Simulation summary

Task: estimate the DFT (r2SCAN) result for a (112)-oriented tetragonal Sc₂MgZn₃ surface [P4/mmm].
Answer: work function 3.41 eV